Simulation summary

r2SCAN predicts that Ga substituting for Cd (site 5 of 5) in Cd5ZnSe5Te (Pmm2) (1 in 10) has an a-axis length of 4.315 Å, a unit-cell parameter b of 4.343 Å, a length of lattice vector c of 18.35 Å, an avg. dopant–NN distance (4 neighbors) of 2.555 Å and a volumetric strain based on volume per atom of -0.415 %.
r2SCAN predicts that substitutional lead on the strontium site (Pb_{Sr}) in alpha-SrCN2 (Pnma, no. 62) (1/8 substitution) has a substitutional energy of 4.21 eV.